Q: What does r2SCAN give for MnCo2Ge [Fm-3m] (+0.8% biaxial strain in the (001) plane)?
A: The D(E) averaged from about 0.2 eV below to about 0.2 eV above E_F is 0.328 states/eV per atom, the Fermi velocity averaged over the Fermi surface is 5.296 10⁵ m/s, the spin polarization near the Fermi level is 75.10 %, the largest on-site spin moment is 3.267 μ_B, the E_strained − E_unstrained is 1.269 meV per atom and the mean in-plane stress (negative in compression) is 2.297 GPa.
When unstrained MnCo2Ge (Fm-3m) is measured, the ordered moment is 3.61 μB (for Mn, spin moment, neutron scattering).

Task: estimate the vdW-DF-cx result for PbCd2 [Fm-3m, #225] (in the Mg2Pb lattice).
Answer: D(E) averaged from about 0.2 eV below to about 0.2 eV above E_F 0.287 states/eV per atom and Fermi velocity averaged over the Fermi surface 10.25 10⁵ m/s

Task: estimate the HISS result for AgUSb2 [P4/nmm, #129].
Answer: D(E) averaged from about 0.2 eV below to about 0.2 eV above E_F 0.338 states/eV per atom, spin polarization near the Fermi level 46.28 % and largest on-site spin moment 2.139 μ_B

Q: What does r2SCAN give for YMnPdGe2 [I-4m2] (on the lattice of YMnNiGe2)?
A: The D(E) averaged from about 0.2 eV below to about 0.2 eV above E_F is 0.363 states/eV per atom, the spin polarization near the Fermi level is -9.45 % and the largest on-site spin moment is 3.485 μ_B.

Task: estimate the optB88-vdW result for NbW2Se6 [Cm, #8].
Answer: D(E) averaged from about 0.2 eV below to about 0.2 eV above E_F 0.412 states/eV per atom

Task: estimate the PBEsol result for Cu3V [Pmmn, #59].
Answer: D(E) averaged from about 0.2 eV below to about 0.2 eV above E_F 0.544 states/eV per atom, Hill shear modulus 74.00 GPa, Hill Young's modulus E_H 195.6 GPa, relative energy vs. the Fm-3m polymorph -10.69 meV per atom, ν_VRH 0.322 and polycrystalline longitudinal sound velocity 5.746 km/s

Q: What does r2SCAN give for La5SbBi4 [I4/m, #87] (+2% strain along [001], no Poisson relaxation)?
A: The D(E) averaged from about 0.2 eV below to about 0.2 eV above E_F is 0.069 states/eV per atom, the E_strained − E_unstrained is 5.113 meV per atom and the axial stress under uniaxial loading (tensile positive) is 2.179 GPa.

Task: estimate the HSE06 result for ZnPd4Co [P4/mmm, #123] (pressurized to 12 GPa).
Answer: D(E) averaged from about 0.2 eV below to about 0.2 eV above E_F 0.284 states/eV per atom, spin polarization near the Fermi level -29.14 % and largest on-site spin moment 2.422 μ_B

Q: What does r²SCAN+D3(BJ) give for Pt2S3Te [P3m1, #156]?
A: The D(E) averaged from about 0.2 eV below to about 0.2 eV above E_F is 0.130 states/eV per atom, the Hill shear modulus is 32.10 GPa, the Hill Young's modulus E_H is 78.50 GPa, the stiffness matrix element C11 is 185.0 GPa, the stiffness matrix element C12 is 54.50 GPa and the stiffness matrix element C13 is 29.19 GPa.

Q: What does LDA give for FeCoPt [P63/mmc] (at 3 GPa)?
A: The D(E) averaged from about 0.2 eV below to about 0.2 eV above E_F is 0.583 states/eV per atom, the spin polarization near the Fermi level is -45.87 % and the largest on-site spin moment is 2.651 μ_B.

Task: estimate the MS-PBEl result for Ti3MgC [Pm-3m, #221] (in the MgZr3C lattice).
Answer: D(E) averaged from about 0.2 eV below to about 0.2 eV above E_F 0.775 states/eV per atom

Task: estimate the BEEF-vdW result for Ni2Pb3S5 [Cmmm, #65].
Answer: D(E) averaged from about 0.2 eV below to about 0.2 eV above E_F 0.610 states/eV per atom

Q: What does r²SCAN+SOC give for V2Ti3C3N2 [I4/mmm, #139] (in the Hf3V2C3N2 lattice)?
A: The D(E) averaged from about 0.2 eV below to about 0.2 eV above E_F is 0.547 states/eV per atom.

Q: What does r2SCAN give for Al6Cu3Pt [P3m1, #156] (ε_biax = -1.2% in the (0001) plane)?
A: The D(E) averaged from about 0.2 eV below to about 0.2 eV above E_F is 0.255 states/eV per atom, the E_strained − E_unstrained is 3.927 meV per atom and the mean in-plane stress (negative in compression) is -3.516 GPa.

Q: What does LDA+SOC give for ZrWSe2Te2 [P-3m1]?
A: The D(E) averaged from about 0.2 eV below to about 0.2 eV above E_F is 0.511 states/eV per atom.

Q: What does r2SCAN give for GaCu2Sc2 [P4/mbm, #127] (+2.4% [110] uniaxial strain) (remark: doubtful)?
A: The D(E) averaged from about 0.2 eV below to about 0.2 eV above E_F is 0.672 states/eV per atom and the E_strained − E_unstrained is 3.325 meV per atom.